| Compound | Symmetry | System | Theory | Calculated electronic band gap [eV] |
|---|---|---|---|---|
| K2Mg2SbP | P21/m | 2 + 2 superlattice | HSE06 hybrid DFT | 1.87 |